DFT results

- Ca3SeS2 [P-3m1]: DFT-r2SCAN DOS effective mass m<sub>d</sub>* of the conduction band 1.1 m₀, conduction band effective density of states N<sub>c</sub> at 300 K 2.8e+19 per cm³, energy separation to the next conduction band 1.66 eV, hole effective mass m<sub>h</sub>* 0.86 m₀, hole DOS mass m<sub>dh</sub> 1.3 m₀, effective density of states in the valence band at 300 K 3.9e+19 per cm³
- K<sub>2</sub>LiAlH<sub>6</sub> [R-3m, No. 166]: DFT-r2SCAN hole effective mass in the ab plane 0.88 m₀, effective hole mass along the crystallographic c axis 0.70 m₀